Calculated properties

| crystal | case | theory | remark | ETS relative to the separated reactants [eV] | activation energy Ea referenced to the adsorbed state [eV] | transition-state destabilization by the inhibitor (positive if raised), inhibited minus uninhibited surface at their respective best sites [eV] | reaction energy from the separated reactants to the adsorbed products [eV] |
|---|---|---|---|---|---|---|---|
| methylated amorphous SiO2 (a model of SiOCH), with 2.8 Si-CH3 and 1.4 OH per nm² | reaction O-H* + Ru(tmm)(CO)3 → O-Ru(CO)3(tmm·H)* (Ru(tmm)(CO)3 = tricarbonyl(trimethylenemethane)ruthenium) at a full inhibitor layer of (dimethylamino)trimethylsilane (bound by SiMe3(NMe2) + H* → SiC3H9* + C2H7N; 0.7 per nm²), 1.45 nm² cell | HSE06-D3(BJ)//r2SCAN+rVV10 | not checked against measurements; one patch of a glass that a learned potential made; the slab may have a lower form | 1.36 | 1.98 | 0.92 | 0.35 |